Calculations on Ga4Bi3Sb (space group P-43m) with LDA (remark: doubtful: it includes the strain energy of another functional's geometry) yield an energy of mixing from GaSb and GaBi in the F-43m structure of 4.080 meV/atom.